Calculated properties

| Crystal | Space group | Case | Functional | Remark | Result |
|---|---|---|---|---|---|
| Pt2Al3 | P-3m1 | r2SCAN structure | r²SCAN + Boltzmann transport with a constant mean free path | not checked against measurements | relative resistivity change in a transverse magnetic field (orbital effect, averaged over three axes, B times mean free path of 100 T nm) 0.52 %; relative resistivity change in a transverse magnetic field (orbital effect, averaged over three axes, B times mean free path of 1000 T nm) 16 %; three-axis-averaged longitudinal orbital magnetoresistance at Bλ = 100 T·nm 0.21 %; three-axis-averaged longitudinal orbital magnetoresistance at Bλ = 1000 T·nm 5.4 % |
| reaction HfF₂(NH₂)(g) → HfF₂(g) + NH₂(g) | - | - | B2GP-PLYP-D3(BJ)//ωB97X-D3(BJ) | not checked against measurements; the spin-orbit correction may lower a closed shell slightly too much | BDE at 0 K 4.42 eV |
| gas-phase reaction [SiMe2]2 → 2 SiMe2 | - | - | ωB97M-V//PBE0-D3(BJ) | not checked against measurements | Δ_dissH(298 K) 202.9 kJ mol⁻¹; reaction Gibbs free energy at 298 K and 1 bar 148 kJ mol⁻¹; reaction Gibbs free energy at 500 K and 1 bar 109 kJ mol⁻¹; reaction Gibbs free energy at 700 K and 1 bar 70 kJ mol⁻¹ |
| PtSi | Pnma, orthorhombic | anti-site disordering, long-range order parameter 0.76, where 1 is ordered and 0 random, atoms at rest, averaged over directions | LDA + Kubo-Greenwood on PBEsol geometries | not checked against measurements; the perfect host distorts too; part may come from the host's own distortion; the lattice partly rebuilt itself on relaxing; a cell changed shape, which a film might not allow | ρ0 202 μΩ·cm |
| ruthenium interstitial in hydrogenated silicon nitride glass (SiN:H), 20 at.% hydrogen | - | mean over cells' lowest sites | PBEsol on r²SCAN geometries | not checked against measurements; the glass is a bond-switching model; this method may prefer other sites | trap level Et − Ev (-/0) 2.36 eV |
| breakdown of Al(CH₃)I₂ already adsorbed on Al/Sc-terminated Al₃Sc(111) into AlI₂* and CH₃* | - | - | harmonic transition-state theory on rev-vdW-DF2 | this method missed its lab check on barriers | log10 of the forward rate constant in s⁻¹ at 200 °C 1.8; log10 of the forward rate constant in s⁻¹ at 300 °C 3.6; log10 of the forward rate constant in s⁻¹ at 400 °C 4.8; lg(k_rev/s⁻¹) at 300 °C, site-normalised, unit coverages 7.8; log10 γ at 300 °C, γ = reaction probability per gas-surface collision 0.0 |
| solid PdCl₂ | Pnnm | etch reaction PdCl2(s) + TMEDA(g) → PdCl2(TMEDA)(g) (TMEDA = tetramethylethylenediamine) | r²SCAN+rVV10 | - | overall reaction energy per atom removed -0.47 eV |
| single Zr adatom on a free-standing pristine hexagonal SiO₂ bilayer | - | - | RPBE on r²SCAN+rVV10 geometries | not checked against measurements; assumes that the spin changes freely | through-sheet diffusion barrier from the deepest site 2.85 eV |
| decomposition of surface-bound CH₃NHC to surface-bound CH₂NHC and hydrogen adatom on Ir(111) | - | - | harmonic transition-state theory on RPBE//rev-vdW-DF2 | - | log10 of the forward rate constant in s⁻¹ at 200 °C 0.1; log10 of the forward rate constant in s⁻¹ at 300 °C 2.0; log10 of the forward rate constant in s⁻¹ at 400 °C 3.4; lg(k_rev/s⁻¹) at 300 °C, site-normalised, unit coverages 9.5 |
| gas-phase dissociative electron attachment e⁻ + InH2Ph → InHPh + H⁻ | - | - | ωB97M-V//ωB97X-D3(BJ) | not checked against measurements | thermochemical threshold Eth(0 K) 2.33 eV |
| PtF4 | Fdd2 | - | rev-vdW-DF2 | not checked against measurements; has imaginary modes | ΔfH at T = 298 K, harmonic, referenced to Pt(s) + F₂(g) at p(F₂) = 1 bar -1.285 eV atom⁻¹ |
| HfO₂/nitrided SiO₂/Si(001) | - | O atom (bonded to 2 Si at 1.65 to 1.66 Å with an angle of 142°; 1.7 Å from the defect's centre; 0.1 Å into the amorphous SiO2 from the Si/SiO2 interface at the channel's upper face) at a Si dangling bond (backed by two Si and one O) (charge 0; spin moment 1 μB; 0.4 Å into the Si from the Si/SiO2 interface at the channel's upper face) in a stack | HSE06 ΔSCF | atoms' shifts narrowly missed their lab check; one small model of the interface; the mean of any spin-split line | O 1s core-level shift relative to the same atom in the defect-free structure -0.07 eV |
| SiF2N(CH3)2 adsorbed on Si-terminated TaSi2(10-12) | - | - | rev-vdW-DF2 | - | net adsorbate charge (Bader partitioning of the electron density) -0.55 e; ΔWF on adsorption, 1.53 nm² per adsorbate -0.31 eV; wavenumber of the stiffest harmonic adsorbate mode 3048 cm^-1 |
| anatase cell of 8 TiO₂ units with calcium replacing 1 of the titanium atoms and 2 H in the interstices | - | lowest arrangement found, stress-free, space group P1 | r²SCAN+rVV10 | not checked against measurements | O-projected weight of the valence band edge 0.97; titanium character of the conduction-band-edge states 0.97 |
| ZrB₂ | P6/mmm, hexagonal | AlB2-type structure, in shear on (10-11) along [-12-10], other stresses relaxed | r2SCAN | - | min. Zr-B distance at max. stress (neighbors defined at zero strain) 2.4 Å; longest Zr-B distance at maximum stress among pairs that are neighbours in the undeformed lattice 3.00 Å; min. B-B distance at max. stress (neighbors defined at zero strain) 1.68 Å; maximum B-B distance at maximum stress among pairs that are neighbors at zero strain 2.04 Å |
| the gas-phase dissociation V(iPr)Cl3 → VCl3 + iPr | - | - | B2GP-PLYP-D3(BJ)//ωB97X-D3(BJ) | not checked against measurements; spin-contaminated | BDE at 0 K 1.54 eV |
| wurtzite AlN with O on 6.25% of the anion sites and compensating vacancies on 2.08% of the cation sites | - | (0001) film at +1% biaxial strain, Al47N45O3 cell | r²SCAN+rVV10 | - | effective coordination number around Al 4.0; average bond distance of Al to its bonded neighbors 1.892 Å; effective coordination number around N 4.0; average bond distance of N to its bonded neighbors 1.895 Å; effective coordination number around O 3.0; average bond distance of O to its bonded neighbors 1.824 Å |
| gaseous TaF3Cl⁻ | - | singlet, anion of: chlorotrifluorotantalum | ωB97X-D3(BJ) | - | E_ZPE 0.180 eV; min. harmonic vib. freq. 63 cm^-1; largest harmonic wavenumber 633 cm^-1 |
| adsorbed Cl atom on Cl-precovered Ru(0001), precoverage 6.9 × 10¹⁴ cm⁻² | - | 1.02 nm² cell | r²SCAN+rVV10//rev-vdW-DF2 | the same calculation in rev-vdW-DF2 missed its lab check on clean surfaces | adsorption energy E_ads (negative = bound) -2.99 eV; E_ads − E_ads(clean surface), positive if weaker 1.21 eV |
| Ni₂SrSb₂ | I4/mmm, tetragonal | r2SCAN structure | r²SCAN + Boltzmann transport with a constant mean free path | this method missed its lab check | ordinary RH (B ∥ a, B → 0, 295 K) 2.16 ×10⁻¹⁰ m³/C; initial slope dρ_H/dB of the ordinary Hall resistivity at 295 K for B ∥ c (negative if electron-like) -0.241 ×10⁻¹⁰ m³/C; ordinary ⟨RH⟩ (295 K, B → 0, orientation average) 1.36 ×10⁻¹⁰ m³/C |
| SiHCH₃* dissociation to SiCH₃* + H* over the Ru/Si-terminated CsCl-type RuSi(110) slab | - | - | r²SCAN+rVV10//rev-vdW-DF2 | not checked against measurements | ΔEr (each adsorbed species calculated separately) 0.08 eV |
| bond-breaking step that turns adsorbed CH₃CH₂CH₂CH₃ into adsorbed CH₃CH₂CH₂CH₂ plus hydrogen adatom on Co/Si-terminated CoSi(100) | - | - | r²SCAN+rVV10//rev-vdW-DF2 | the same calculation in rev-vdW-DF2 missed its lab check; the barrier may be too low, as DFT didn't follow the whole path; the slab's lower magnetic state isn't used | energy barrier for the surface reaction from the adsorbed initial state 0.76 eV; Ea,app (from the gas-phase reactant) 0.12 eV |
| Y₂O₃ on SiO₂ (both amorphous) | - | O atom (bonded to 1 Si at 1.61 Å and 3 Y at 2.33 to 2.79 Å; at the interface) in a stack | HSE06 ΔSCF | atoms' shifts narrowly missed their lab check; one small model of the interface | ΔBE(O 1s) vs. the amorphous Y₂O₃ interior mean 2.29 eV |
| Ni(CH₃N(CH₃)CH₂CHN(CH₃)CH₃)Cl₂ adsorbed on the Ni(111) surface | - | - | r²SCAN+rVV10//rev-vdW-DF2 | the same calculation in rev-vdW-DF2 missed its lab check; some starts fell apart, so it may be short-lived | formation energy relative to Ni(s), CH₄(g), NH₃(g), HCl(g) and H₂(g) 3.07 eV |